First-principles data

According to HISS, F-decorated O vacancy near the interface of amorphous Al2O3 on amorphous SiO2 (5.2 Å into the a-Al2O3 from interface 1) (remark: one site in one model; shallow levels aren't counted; includes a wider rearrangement of the stack) has a thermodynamically stable charge state with EF at the valence band maximum of amorphous Al2O3 of 1 e and a q(EF = E_CBM), a-Al2O3 of -1 e.